## La2Pd4Ga3Bi (space group P-4m2)
DFT-r2SCAN results
mean Bader charge on lanthanum atoms: 1.63 e
mean Bader charge on palladium atoms: -0.90 e
mean Bader charge on gallium atoms: 0.14 e
mean Bader charge on bismuth atoms: -0.09 e

## monoclinic MgMn$_6$GaGe$_5$ (space group Cm)
DFT-r2SCAN results
mean Bader charge on magnesium atoms: 1.63 e
mean Bader charge on manganese atoms: 0.34 e
mean Bader charge on gallium atoms: -0.22 e
mean Bader charge on germanium atoms: -0.69 e

## orthorhombic Ba$_2$Al$_6$O$_{11}$ (space group Pnnm)
DFT-r2SCAN results
mean Bader charge on barium atoms: 1.62 e
mean Bader charge on aluminum atoms: 2.57 e
mean Bader charge on oxygen atoms: -1.70 e

## orthorhombic CaMgIn$_2$ (space group Pnma)
DFT-r2SCAN results
mean Bader charge on calcium atoms: 1.34 e
mean Bader charge on magnesium atoms: 1.30 e
mean Bader charge on indium atoms: -1.32 e